Calculated properties

Crystal  Method  Calculated bandgap energy [eV]
diaspore (aluminum oxide hydroxide)  HSE  7.63